First-principles data

compound  symmetry  system  functional  result
dipalladium silicide  P-62m, no. 189  C at a vacancy trap on the Pd sublattice, lowest-energy Pd site, C coordinated by 2 Si and 2 Pd  r²SCAN  minimum C-Si distance 1.85 angstrom; minimum C-Pd distance 2.14 angstrom; offset of the carbon atom from the closest occupied silicon site (perfect-crystal position) 1.76 angstrom; shortest C–V_Pd distance 2.1 angstrom
titanium disilicide  Cmcm, no. 63  interstitial C (C_i) diffusion, at the top of the highest barrier on the 3D diffusion pathway, 3 Si and 2 Ti neighboring C  r²SCAN  minimum C-Si distance 1.81 angstrom; minimum C-Ti distance 2.13 angstrom; distance between the C atom and the closest Si site of the perfect lattice 1.24 angstrom; C jump distance 1.80 angstrom